Calculations on cubic As1 Ba2 O6 Sc1 (space group No. 225) with r²SCAN yield a band-gap shift per unit pressure of 51.0 meV/GPa, a calculated band gap volume deformation potential of -8.27 eV, a calculated hydrostatic deformation potential of the lowest direct gap (dE/d ln V) of -8.31 eV and a bulk modulus of 162 GPa.

With r2SCAN+rVV10, we obtain for hexagonal BCl$_{3}$ (boron trichloride) (space group No. 176) a band-gap shift per unit pressure of -234 meV/GPa, a calculated band gap volume deformation potential of 1.89 eV, a calculated hydrostatic deformation potential of the lowest direct gap (dE/d ln V) of 0.82 eV and a bulk modulus of 8.1 GPa.

With r²SCAN, we obtain for tetragonal Ga2 Mo1 O6 (space group No. 136) a band-gap shift per unit pressure of 2.3 meV/GPa, a calculated band gap volume deformation potential of -0.51 eV, a calculated hydrostatic deformation potential of the lowest direct gap (dE/d ln V) of -0.51 eV and a bulk modulus of 218 GPa.

With r2SCAN+U, we obtain for SrMn(SO4)2 (space group R-3) a band-gap shift per unit pressure of 37.5 meV/GPa, a calculated band gap volume deformation potential of -2.35 eV, a calculated hydrostatic deformation potential of the lowest direct gap (dE/d ln V) of -2.54 eV, a logarithmic derivative of the magnetic moment with respect to volume of 0.00 and a bulk modulus of 62.8 GPa.

Calculations on tetragonal Fe1 Nb2 Ni1 Sn2 (space group No. 122) with r²SCAN yield a band-gap shift per unit pressure of 2.8 meV/GPa, a calculated band gap volume deformation potential of -0.47 eV, a calculated hydrostatic deformation potential of the lowest direct gap (dE/d ln V) of -0.59 eV and a bulk modulus of 164 GPa.

Calculations on triclinic N1 Na3 O9 P3 Ti1 (space group No. 1) with r2SCAN+U yield a band-gap shift per unit pressure of 0.3 meV/GPa, a calculated band gap volume deformation potential of -0.01 eV, a calculated hydrostatic deformation potential of the lowest direct gap (dE/d ln V) of 0.03 eV, a logarithmic derivative of the magnetic moment with respect to volume of -0.05 and a bulk modulus of 48.5 GPa.

Calculations on Ca2P2S6 (space group P21/c) with r²SCAN yield a band-gap shift per unit pressure of -12.6 meV/GPa, a calculated band gap volume deformation potential of 0.47 eV, a calculated hydrostatic deformation potential of the lowest direct gap (dE/d ln V) of 0.14 eV and a bulk modulus of 36.9 GPa.

Calculations on monoclinic AgBO$_{2}$ (silver metaborate) (space group No. 12) with r²SCAN yield a band-gap shift per unit pressure of 19.0 meV/GPa, a calculated band gap volume deformation potential of -1.02 eV, a calculated hydrostatic deformation potential of the lowest direct gap (dE/d ln V) of -1.48 eV and a bulk modulus of 53.6 GPa.

With r2SCAN+rVV10, we obtain for C12H16O2 (space group P-1) a band-gap shift per unit pressure of -14.2 meV/GPa, a calculated band gap volume deformation potential of 0.16 eV, a calculated hydrostatic deformation potential of the lowest direct gap (dE/d ln V) of 0.00 eV and a bulk modulus of 11.4 GPa.

Calculations on triclinic Co3 Cr1 La4 O12 (space group No. 2) with r2SCAN+U yield a band-gap shift per unit pressure of -9.7 meV/GPa, a calculated band gap volume deformation potential of 1.73 eV, a logarithmic derivative of the magnetic moment with respect to volume of 1.31 and a bulk modulus of 179 GPa.

With r2SCAN+rVV10, we obtain for orthorhombic As2 Ca1 Mg1 Sn1 (space group No. 36) a band-gap shift per unit pressure of 3.1 meV/GPa, a calculated band gap volume deformation potential of -0.14 eV, a calculated hydrostatic deformation potential of the lowest direct gap (dE/d ln V) of 0.79 eV and a bulk modulus of 43.8 GPa.

Calculations on FeTe6O13 (space group P-1) with r2SCAN+U yield a band-gap shift per unit pressure of -5.2 meV/GPa, a calculated band gap volume deformation potential of 0.24 eV, a logarithmic derivative of the magnetic moment with respect to volume of 0.01 and a bulk modulus of 46.1 GPa.